Computed values

Q: What does r2SCAN+rVV10 give for Cu(acac)2/hydroxylated α-Al2O3(0001), bridging OH density 15.3 nm⁻² (molecular adsorption, coverage 0.73 nm⁻²)?
A: The slab deformation energy is 0.14 eV, the E(adsorbate in adsorbed geometry) − E(relaxed free adsorbate) is 0.18 eV, the interaction energy of the deformed adsorbate and surface is -2.24 eV and the E_ads,nl (nonlocal dispersion part of the adsorption energy) is -0.88 eV.

Task: estimate the r2SCAN+rVV10 result for H2O at the mono-F-terminated Si(111) surface, one F per topmost Si (molecular adsorption, coverage 0.87 nm⁻²) (remark: an idealized termination).
Answer: slab deformation energy 0.20 eV, E(adsorbate in adsorbed geometry) − E(relaxed free adsorbate) 0.01 eV, interaction energy of the deformed adsorbate and surface -0.50 eV, E_ads,nl (nonlocal dispersion part of the adsorption energy) -0.12 eV, ΔZPE_ads 0.07 eV and highest harmonic wavenumber of the adsorbate 3884 1/cm

Task: estimate the r2SCAN+rVV10 result for AlMe2Cl adsorbed on α-cristobalite SiO2(101) with 4.9 F per nm² (molecular adsorption, coverage 0.61 nm⁻²).
Answer: slab deformation energy 0.08 eV, E(adsorbate in adsorbed geometry) − E(relaxed free adsorbate) 0.08 eV, interaction energy of the deformed adsorbate and surface -0.80 eV and E_ads,nl (nonlocal dispersion part of the adsorption energy) -0.27 eV

Q: What does r2SCAN+rVV10 give for tBuOH adsorbed on bare monoclinic HfO2(-111) (molecular adsorption, coverage 0.76 nm⁻²) (remark: at best metastable, as a reacted form is lower in r2SCAN+rVV10)?
A: The slab deformation energy is 0.53 eV, the E(adsorbate in adsorbed geometry) − E(relaxed free adsorbate) is 0.21 eV, the interaction energy of the deformed adsorbate and surface is -2.44 eV and the E_ads,nl (nonlocal dispersion part of the adsorption energy) is -0.43 eV.